First-principles data

compound & space group & system & functional & remark & result \\
\hline
Ga3Rh2Mg2 & #12 & - & DFT (PBEsol) & - & electronic DOS in a window of about ±0.4 eV centered on the Fermi energy 0.345 states/eV per atom \\
MoPt2-type Pt2W & - & - & DFT-LDA & doubtful: it includes the strain energy of another functional's geometry & ΔH_f -0.4 eV atom⁻¹ \\
BiInAsP & P3m1 & 3 + 3 superlattice & PET-OMAD-S (machine-learned potential) & - & bulk modulus B_0 69 GPa \\
AlNiCoTa & #216 & 1:1 superlattice & DFT-LDA & - & calculated E_g 0.0 eV \\
FeKO3 & #221 & - & DFT (PBEsol) & - & electronic DOS in a window of about ±0.4 eV centered on the Fermi energy 0.463 states/eV per atom; near-E_F spin polarization -25.73 %; maximum site-projected spin moment 2.470 μB \\
Ni2MnHfLu & #47 & 1:1 superlattice & DFT (r2SCAN) & - & electronic DOS in a window of about ±0.4 eV centered on the Fermi energy 0.742 states/eV per atom; near-E_F spin polarization -19.30 %; maximum site-projected spin moment 3.726 μB \\
Pb2Cs2AsP & #160 & 2:2 superlattice & hybrid DFT (HSE06) & - & mass per unit volume 5.884 g/cm³; average nearest-neighbor distance 3.020 Å; lattice parameter along the a axis 4.310 Å; lattice parameter c 82.75 Å; mean As–neighbor distance (3 nearest neighbors) 2.825 Å; mean P–neighbor distance (3 nearest neighbors) 2.782 Å \\
Ru2BC & P-6m2 & 1 + 1 superlattice & DFT (r2SCAN) & - & atomic volume 10 Å3/atom \\
Pt2Cu3Au3 & P2/c & 2 + 2 superlattice & WC & - & calculated E_g 0.0 eV \\
YSeS & #47 & 1:1 superlattice & hybrid DFT (HSE06) & - & lowest photon energy hν with α ≥ 10 μm⁻¹ 3.692 eV; reflectivity at 589 nm 21.61 %; n at 589 nm 2.737; Im(ñ) at 589 nm 0.044; n at 193 nm 2.496; Im(ñ) at 193 nm 1.761 \\
NiPtPdTa & #129 & 1:1 superlattice & r2SCAN+rVV10 & - & electronic DOS in a window of about ±0.4 eV centered on the Fermi energy 0.444 states/eV per atom \\
InTlHf2Sc4 & #123 & 2:2 superlattice & hybrid DFT (HSE06) & - & atomic volume 23 Å3/atom \\
Al2PBi & #166 & - & WC & doubtful: it includes the strain energy of another functional's geometry & ΔH_f -0.1 eV atom⁻¹ \\
ordered Ta0.5Nb0.5Mo3 & #123 & 2:2 superlattice & DFT-LDA & - & electronic DOS in a window of about ±0.4 eV centered on the Fermi energy 0.542 states/eV per atom \\
AlSe & #139 & - & DFT (r2SCAN) & - & atomic volume 20 Å3/atom \\
YSiGe & P6/mmm & 4 + 4 superlattice & hybrid DFT (HSE06) & - & atomic volume 20 Å3/atom \\